DFT results

Within r²SCAN, Na4Mg3CdH12 (space group P-1, triclinic) is found to have a density of 2.14 g/cm³, an energy above competing phases of 31 meV/atom and a cohesive energy of 2.15 eV/atom. HgSn13Se26 (space group P-1, triclinic) was studied in r2SCAN+rVV10, where its density equals 5.89 g/cm³, its energy above competing phases equals 13 meV/atom, its cohesive energy equals 3.32 eV/atom and its states at Fermi level equals 0.10 per eV per atom. hP6-WB2 was studied in r²SCAN, where its density equals 11.93 g/cm³, its cohesive energy equals 7.15 eV/atom and its states at Fermi level equals 0.107 per eV per atom. In experiments on WB2 (hexagonal), the density is 12.75 g/cm³. Ag2HgGeSe4 (space group I-4, tetragonal) was studied in r2SCAN+rVV10, where its density equals 6.39 g/cm³, its energy above competing phases equals 16 meV/atom and its cohesive energy equals 2.97 eV/atom. Within r²SCAN, Ta2Os4IrGeB2 (space group P4/mbm) is found to have a density of 18.01 g/cm³, an energy above competing phases of 35 meV/atom, a cohesive energy of 7.59 eV/atom and a states at Fermi level of 0.23 per eV per atom. NaTa6Nb2Ge8Sb8 (space group P4/nmm) was studied in r2SCAN+rVV10, where its density equals 9.78 g/cm³, its energy above competing phases equals 36 meV/atom, its cohesive energy equals 5.05 eV/atom and its states at Fermi level equals 0.33 per eV per atom. PdTaO4 (space group Cmmm, orthorhombic) was studied in r²SCAN, where its density equals 8.24 g/cm³, its energy above competing phases equals 104 meV/atom and its cohesive energy equals 5.81 eV/atom. NaOCN (space group R3m, rhombohedral) was studied in r²SCAN, where its density equals 1.94 g/cm³ and its cohesive energy equals 5.12 eV/atom. When it is measured, the density is 1.937 g/cm³ (F5_1 type). HoAgO2 (space group P63/mmc, hexagonal) was studied in r²SCAN, where its density equals 7.82 g/cm³. Within r²SCAN, MgTiMoO6 (space group P3, trigonal) is found to have a density of 4.42 g/cm³ and a cohesive energy of 5.92 eV/atom. Within r2SCAN+rVV10, RbSbO3 (space group P6322, hexagonal) is found to have a density of 5.19 g/cm³, an energy above competing phases of 11 meV/atom and a cohesive energy of 4.23 eV/atom. Within r²SCAN, CoN2 (space group Pnnm, orthorhombic) is found to have a density of 6.33 g/cm³, an energy above competing phases of 112 meV/atom, a cohesive energy of 4.67 eV/atom and a states at Fermi level of 0.22 per eV per atom. Within r²SCAN, Pt5Zn2AlSi7 (space group R3m, rhombohedral) is found to have a density of 9.12 g/cm³, an energy above competing phases of 20 meV/atom, a cohesive energy of 5.05 eV/atom and a states at Fermi level of 0.28 per eV per atom. CsLa2ThSb2Te2 (space group R-3m, rhombohedral) was studied in r2SCAN+rVV10, where its density equals 6.30 g/cm³, its energy above competing phases equals 15 meV/atom, its cohesive energy equals 4.80 eV/atom and its states at Fermi level equals 0.25 per eV per atom. Gd8Si4O19 (space group P1, triclinic) was studied in r²SCAN, where its density equals 6.74 g/cm³, its energy above competing phases equals 32 meV/atom and its cohesive energy equals 6.87 eV/atom. Y3In2Al3O12 (space group Ia-3d, cubic) was studied in r²SCAN, where its density equals 5.31 g/cm³, its energy above competing phases equals 7 meV/atom and its cohesive energy equals 6.29 eV/atom. Within r²SCAN, half-Heusler MgCuSb is found to have a density of 5.88 g/cm³, an energy above competing phases of -50 meV/atom, a cohesive energy of 3.05 eV/atom and a states at Fermi level of 0.11 per eV per atom. V2CdC (space group P-3m1, trigonal) was studied in r²SCAN, where its density equals 7.18 g/cm³, its energy above competing phases equals 43 meV/atom, its cohesive energy equals 4.87 eV/atom and its states at Fermi level equals 0.70 per eV per atom. LuMo(PO4)3 (space group R3c, rhombohedral) was studied in r²SCAN, where its density equals 3.64 g/cm³, its energy above competing phases equals 55 meV/atom and its cohesive energy equals 5.71 eV/atom. Within r²SCAN, LaLuTeO6 (space group P212121, orthorhombic) is found to have a density of 7.08 g/cm³, an energy above competing phases of 8 meV/atom and a cohesive energy of 5.81 eV/atom. Within r2SCAN+U+rVV10, Ba3Ti2O6(O2) (space group Cm, monoclinic) is found to have a density of 5.62 g/cm³. KHf5Se8 (space group C2/m, monoclinic) was studied in r²SCAN, where its density equals 7.70 g/cm³, its energy above competing phases equals 46 meV/atom, its cohesive energy equals 5.25 eV/atom and its states at Fermi level equals 0.30 per eV per atom. CsCu2TaTe2S2 (space group Ama2) was studied in r2SCAN+rVV10, where its density equals 5.62 g/cm³, its energy above competing phases equals 27 meV/atom and its cohesive energy equals 4.33 eV/atom. Li6Rh4Pt8Ge3Si3 (space group P4/mmm, tetragonal) was studied in r2SCAN+rVV10, where its density equals 12.42 g/cm³, its energy above competing phases equals 18 meV/atom, its cohesive energy equals 5.23 eV/atom and its states at Fermi level equals 0.22 per eV per atom. Cr2TiO8 (space group P-3m1, trigonal) was studied in r2SCAN+rVV10, where its density equals 3.19 g/cm³, its energy above competing phases equals 3 meV/atom and its cohesive energy equals 5.36 eV/atom. SrLa3Cu2N4 (space group Amm2) was studied in r²SCAN, where its density equals 6.51 g/cm³, its energy above competing phases equals 18 meV/atom, its cohesive energy equals 5.12 eV/atom and its states at Fermi level equals 0.21 per eV per atom. Within r²SCAN, Ti2ZnSb3 (space group Fmm2) is found to have a density of 6.94 g/cm³, an energy above competing phases of 225 meV/atom, a cohesive energy of 3.27 eV/atom and a states at Fermi level of 0.82 per eV per atom. MgRhAl (space group Imm2) was studied in PBEsol, where its density equals 5.55 g/cm³, its energy above competing phases equals 133 meV/atom and its states at Fermi level equals 0.36 per eV per atom. Within r2SCAN+rVV10, Pd3AuNb2Te12 (space group C2/m, monoclinic) is found to have a density of 7.59 g/cm³, an energy above competing phases of 32 meV/atom, a cohesive energy of 3.72 eV/atom and a states at Fermi level of 0.30 per eV per atom. Within r2SCAN+rVV10, CaTa2F12 (space group R-3) is found to have a density of 4.93 g/cm³, an energy above competing phases of 5 meV/atom and a cohesive energy of 5.65 eV/atom. Within r²SCAN, Fe3Co (space group P4/mmm) is found to have a density of 8.21 g/cm³, an energy above competing phases of 5 meV/atom, a cohesive energy of 4.81 eV/atom and a states at Fermi level of 0.31 per eV per atom. RbIrO3 (space group P63/mmc, hexagonal) was studied in r²SCAN, where its density equals 7.06 g/cm³, its energy above competing phases equals 23 meV/atom and its cohesive energy equals 4.43 eV/atom.